First-principles data

[vdW-DF3-opt2] Hf-Zn compound Hf6Zn7 (space group R-3m), (10-11) slab, film 13.3 angstroms in thickness: electron work function = 4.00 eV
[HISS] Mn-Ni compound MnNi3 (space group P6_3/mmc), (0001) slab, film 8.1 angstroms in thickness: electron work function = 4.07 eV
[r2SCAN+SOC] Y-Zr-Zn compound Y2ZrZn3 (space group P-3m1), (10-10) slab, film 16.8 angstroms in thickness: electron work function = 3.11 eV
[r2SCAN meta-GGA] ScOI, F_{O} (site 2 of 2) in a sheet, on 1 of 8 sublattice sites: electron work function = 3.59 eV
[optB86b-vdW] Cu-Zn-Al compound Cu2ZnAl2 (space group Pmmn), (1 0 0) slab, film 8.1 angstroms in thickness: electron work function = 4.69 eV
[r2SCAN+rVV10+SOC] Ca2In3 (space group Fdd2), (100) surface, 10.8 Å film: electron work function = 3.42 eV
[r2SCAN-L] NbWS3Se, Bi substituting for Se in a sheet, 1 in 6 (remark: doubtful): electron work function = 5.78 eV
[r2SCAN meta-GGA] ZrNi4P2 (zirconium nickel phosphide) (space group P4_2/mnm), (0 0 1) slab, film 8.9 angstroms in thickness: electron work function = 4.46 eV